compound & case & theory & remark & Hf 4f7/2 chemical shift referenced to the substrate's own Hf 4f7/2 line [eV] \\
\hline
bare monoclinic-phase HfO₂ (1̄11) substrate & surface Hf atom (bonded to 5 O, and to 2 F of the adsorbate; 0.8 Å below the adsorbate-free surface's top heavy atom) beside reacted WF6 (split into F5W (on Hf and O) and F (on Hf)), coverage 0.76 per nm² & HSE06 ΔSCF on r2SCAN+rVV10 geometries & its lab check passed, but had no case like this; other products may be lower; less sure for a transition metal in a compound & 0.65 \\